Computed values

crystal & space group & method & remark & energy of mixing from FrAg2CuTe2 and FrAg2CuS2 in the C2/m structure [meV/atom] \\
\hline
Fr2Ag4Cu2TeS3 & Cm & LAK & doubtful: it includes the strain energy of another functional's geometry & 5.813 \\